DFT results

| formula | space group | functional | mean bond length between the Ru site and its 4 nearest neighbours [Å] |
|---|---|---|---|
| lithium ruthenium oxide Li$_{5}$RuO$_{4}$ | C2/m | r2SCAN meta-GGA | 1.958 |
| ruthenium tantalum carbide Ru$_{2}$Ta$_{2}$C$_{3}$ | C2/m | r2SCAN meta-GGA | 2.059 |